Computed values

Within SevenNet-l3i5 (machine-learned potential), AlGaInP3 in Cmc21 (remark: without LO-TO splitting) is found to have a top optical phonon of 402 cm⁻¹.
Within PET-OMAD-S (machine-learned potential), Ta2MoGa2 in P4/mbm (remark: without LO-TO splitting) is found to have a top optical phonon of 311 cm⁻¹.